HfTa3C2 (space group C2/m) by DFT-r2SCAN → average volume per atom 14.3 A^3/atom
UIr₂Ge₂ (space group I4/mmm, no. 139), biaxial ε∥ = +1%, (001) plane by HSEsol (remark: not the ground state) → theoretical Eg 0.00 eV